Simulation summary

Within DD-r2SCAN, a Ba_Hf-Hᵢ pair in m-HfO₂ (most stable geometry for each charge state) (remark: not checked against measurements) is found to have a relaxation volume ΔV_rel of the -3 charge state, Fermi energy at the valence band edge of 24.7 Å³, a defect relaxation volume in charge state -3 at EF = E_CBM of 21.0 Å³, a dΔE_f/dε for (001) in-plane biaxial strain (positive in tension), q = -3, εF = 0 at the VBM of -373 meV/% and a dE_f/dε (uniaxial stress ∥ [100], tensile ε > 0, q = -3, EF = E_VBM) of -222 meV/%.